{"formula": "hydrogen-occupied oxygen vacancy (one H) in a-In-Si-Zn-O, metal atomic ratio In:Si:Zn = 3:1:2", "case": "avg. over sites", "xc": "HISS", "remark": "a learned potential made the glass; not checked against measurements; leaves out levels buried in the valence band, so may be too shallow; some of its traps are shallow in r2SCAN, and may ionise in a larger cell", "filled Kohn-Sham defect level relative to the conduction band minimum (charge -1) [eV]": -1.36}
{"formula": "an O vacancy holding one H in amorphous In-Sc oxide (In:Sc = 5:1)", "case": "mean over sites", "xc": "HSE06 (relaxed in HSE06)", "remark": "a learned potential made the glass; not checked against measurements; leaves out levels buried in the valence band, so may be too shallow; some of its traps are shallow in r2SCAN, and may ionise in a larger cell", "filled Kohn-Sham defect level relative to the conduction band minimum (charge -1) [eV]": -1.01}
{"formula": "amorphous indium gallium tin oxide (In:Ga:Sn = 4:1:1 in atomic ratio) with interstitial hydrogen", "case": "avg. over sites", "xc": "HSE06", "remark": "a learned potential made the glass; not checked against measurements; leaves out levels buried in the valence band, so may be too shallow; some of its traps are shallow in r2SCAN, and may ionise in a larger cell", "filled Kohn-Sham defect level relative to the conduction band minimum (charge -1, as a hydroxyl beside two trapped electrons) [eV]": -0.68}
{"formula": "O vacancy in amorphous In2O3 (in cells of 150 atoms)", "case": "avg. over sites", "xc": "HSE06 (relaxed in HSE06)", "remark": "a learned potential made the glass; probably too shallow; leaves out levels buried in the valence band, so may be too shallow; some of its traps are shallow in r2SCAN, and may ionise in a larger cell", "filled Kohn-Sham defect level relative to the conduction band minimum (charge 0) [eV]": -0.79}
{"formula": "an O vacancy in amorphous In-Sn oxide (In:Sn = 1:1)", "case": "mean over sites", "xc": "DD-PBE0", "remark": "a learned potential made the glass; leaves out levels buried in the valence band, so may be too shallow; some of its traps are shallow in r2SCAN, and may ionise in a larger cell", "filled Kohn-Sham defect level relative to the conduction band minimum (charge 0) [eV]": -1.63}
{"formula": "an O vacancy holding one H in amorphous In-Ga-Zn oxide (In:Ga:Zn = 1:2:1)", "case": "mean over 4 sites with 1 In + 1 Ga + 1 Zn around the site", "xc": "HSE06", "remark": "a learned potential made the glass; not checked against measurements; leaves out levels buried in the valence band; some of its traps are shallow in r2SCAN, and may ionise in a larger cell", "filled Kohn-Sham defect level relative to the conduction band minimum (charge -1) [eV]": -1.08}
{"formula": "vacant O site in amorphous In–Sn–Zn oxide (In:Sn:Zn = 1:1:1)", "case": "avg. over sites", "xc": "HSE06 (relaxed in HSE06)", "remark": "a learned potential made the glass; probably too shallow; leaves out levels buried in the valence band, so may be too shallow; some of its traps are shallow in r2SCAN, and may ionise in a larger cell", "filled Kohn-Sham defect level relative to the conduction band minimum (charge 0) [eV]": -0.98}
{"formula": "oxygen vacancy in amorphous In–Ta–O (In:Ta = 5:1)", "case": "O environment 2In + 1Ta, 4-site mean", "xc": "HSE06", "remark": "a learned potential made the glass; probably too shallow; leaves out levels buried in the valence band; some of its traps are shallow in r2SCAN, and may ionise in a larger cell", "filled Kohn-Sham defect level relative to the conduction band minimum (charge 0) [eV]": -1.30}